Task: estimate the r2SCAN result for Co-site Si at the commensurate B20 CoSi(001)/TiN(111) heterointerface, N-terminated on the TiN side (substituting on the most open Co site, one antisite atom per 1.15 nm², matched at 6:15 surface cells, rotated by 0°, TiN strained by 1.5% and -2.4%) (remark: not checked against measurements; an idealized interface, with no sites tried inside the TiN; r2SCAN probably overstates its magnetism; may not be fully relaxed; the host has moments that may be an artifact; the interface was relaxed in a higher electronic state).
Answer: E_seg relative to a substitutional site in bulk CoSi (negative if bound) -2.48 eV

Task: estimate the r²SCAN+rVV10 result for Cl substituting for Si at the coincidence interface of B20 CoSi(001) with two sheets of graphene (substituting on the most open Si site, one solute atom per 0.77 nm², matched at 4:15 surface cells, rotated by 15°, graphene strained by 0.8% and -3%) (remark: not checked against measurements; an idealized interface, with no sites tried inside the graphene; r2SCAN probably overstates its magnetism; may not be fully relaxed; the host has moments that may be an artifact; the interface was relaxed in a higher electronic state; the solute relaxes over 1 Å off that site).
Answer: E_seg relative to a substitutional site in bulk CoSi (negative if bound) -4.46 eV